Computed values

When the (110) surface plane of BaSrGaTaO6 (F-43m) is calculated with r2SCAN meta-GGA, the surface energy γ is 1.3 J m-2.

When LaTa3O9 (Pmmm) (start: r²SCAN, carriers: electrons) is calculated with G0W0@r2SCAN, with spin-orbit coupling where it matters, averaged at 300 K, over all directions, the average electron effective mass (G0W0) is 0.77 m_0.

When Ba2HgSi (Fm-3m) is calculated with r2SCAN meta-GGA, the magnetic moment per atom is 0.0 μ_B/atom.

We ran HSE06 with spin-orbit coupling, on the junction's k-mesh on ordered InSe0.5S0.5 (R3m) (donors: 5, acceptors: 5, bias: 0.3) and found that its calculated SOC-included band gap of the junction's host crystal is 1.46 eV.

When the (110) surface plane of Bi2MoO6 (Aea2) is calculated with r2SCAN meta-GGA, the surface energy γ is 0.6 J m-2.

When LuVIr2Sb2 (I-42d) is calculated with HSE06 hybrid DFT, the cell volume per atom is 20 Å³/atom.

We ran a thermal average over PBEsol's bands (fitted to HSE06's) on aluminum orthovanadate (Cmcm) (carriers: holes) and found that its valence-band conductivity effective mass based on HSE06 bands is 1.957 m_0.

We ran r2SCAN+U on Ti5Sn3O16 (P-4m2) (temperature: 300) and found that its largest principal value of the r2SCAN+U BTE lattice thermal conductivity tensor at 300 K is 7.87 W/(m K), its average κL at 300 K without isotope scattering (r2SCAN+U, phonon BTE) is 6.13 W/(m K), its r2SCAN+U BTE 4ph share of heat-carrying phonon scattering at T = 300 K is 12.0 %, its thermal-conductivity-weighted median phonon mean free path Λ50 at 300 K (Boltzmann transport, r2SCAN with Hubbard U) is 12.2 nm, its κph,a (300 K, r2SCAN+U BTE) is 7.87 W/(m K) and its lattice contribution to the thermal conductivity along b at 300 K (Peierls–Boltzmann equation, r2SCAN with a Hubbard U correction) is 7.87 W/(m K).